First-principles data

According to rev-vdW-DF2, CdSiTe2 in P-6m2 has an energy of formation of 0.15 eV per atom. At the rSCAN level, Hf4S5Se2Te in Cm (remark: doubtful: it includes the strain energy of another functional's geometry) shows an energy of formation of -1.63 eV per atom.